Calculated properties

At the r²SCAN level, L11 NiCu shows a volume per atom of 11 Å3/atom.
At the DFT-LDA level, CoAgSb₂ [P3̄m1] shows a ΔHf of -0.1 eV atom⁻¹.